First-principles data

BEEF-vdW run on MoNiAg2Al6 (Amm2), at p = 9 GPa finished: D(E) averaged from about 0.2 eV below to about 0.2 eV above EF = 0.309 states/eV per atom
vdW-DF run on TaS2 (R-3m), ε = +3.6% along [11-20], all other strain components zero finished: D(E) averaged from about 0.2 eV below to about 0.2 eV above EF = 0.589 states/eV per atom
r2SCAN run on BaPbTaNbO6 (F-43m) finished: D(E) averaged from about 0.2 eV below to about 0.2 eV above EF = 0.328 states/eV per atom
LDA run on Au2Bi3 (P63/mmc) finished: D(E) averaged from about 0.2 eV below to about 0.2 eV above EF = 0.449 states/eV per atom
vdW-DF-C09 run on Zr3Co2Ga3 (P-62m), +6.75% shear strain between [1-100] and [0001] finished: D(E) averaged from about 0.2 eV below to about 0.2 eV above EF = 0.583 states/eV per atom
r2SCAN run on Zr2RhCu3Al2 (P3m1) finished: D(E) averaged from about 0.2 eV below to about 0.2 eV above EF = 0.540 states/eV per atom
r²SCAN+SOC run on AgTeS2 (Pmn21), biaxially strained by +1% in the (010) plane (remark: doubtful: the average over energy may be far from the value at the Fermi level itself, and can even change the other way) finished: D(E) averaged from about 0.2 eV below to about 0.2 eV above EF = 0.183 states/eV per atom
r2SCAN run on PdCu (P4/mmm), constrained to the AuCu lattice finished: D(E) averaged from about 0.2 eV below to about 0.2 eV above EF = 0.556 states/eV per atom, Fermi velocity averaged over the Fermi surface = 5.448 10⁵ m/s
HSE06 run on Zn2EuSb2 (P-3m1) finished: D(E) averaged from about 0.2 eV below to about 0.2 eV above EF = 0.026 states/eV per atom, DOS spin polarization near EF = 57.60 %, maximum site-projected spin moment = 6.717 μ_B
PBEsol run on RuNi3Cu3Al (R3m) finished: D(E) averaged from about 0.2 eV below to about 0.2 eV above EF = 0.921 states/eV per atom
TASK run on Mg2Y6N (Fm-3m), biaxially strained by -0.8% in the (001) plane finished: D(E) averaged from about 0.2 eV below to about 0.2 eV above EF = 0.538 states/eV per atom
optB88-vdW run on FeMnPt4Ni4 (P4mm) (remark: not the ground state) finished: D(E) averaged from about 0.2 eV below to about 0.2 eV above EF = 1.284 states/eV per atom, DOS spin polarization near EF = -33.31 %, maximum site-projected spin moment = 3.600 μ_B